Calculated properties

SrCa2Cd3O6 in C2/m
functional: r²SCAN+rVV10
energy of mixing from SrCa5O6 and SrCd5O6 in the C2/m structure: -7.847 meV/atom